cubic perovskite PbSnO3 | rev-vdW-DF2 | electron effective mass 0.20 m_0
SrLa2ZrO6 [P21/c] | SevenNet-0+D3(BJ) (machine-learned potential) | formation enthalpy -3.32 eV per atom
ordered Ga0.5Al0.5As0.5Sb0.5 [R3m], +1.5% uniaxial strain along [0001] | PBE | strain-induced change in total energy 1.861 meV atom⁻¹ | tension-positive uniaxial stress 1.525 GPa
NaCl-type SnSb, +0.5% uniaxial strain along [001] | r²SCAN | density of states within about 0.2 eV of the Fermi energy 0.392 states/eV per atom | average Fermi velocity 14.36 10⁵ m/s | strain-induced change in total energy 0.246 meV atom⁻¹ | tension-positive uniaxial stress 0.605 GPa